Calculated properties

compound  space group  functional  remark  enthalpy of formation [eV per atom]
SrCaAuN  Cmcm  DFT-PBEsol  -  -0.8
ZrTaSn2Se8  P2/m  DFT (LDA)  doubtful: it includes the strain energy of another functional's geometry  -0.7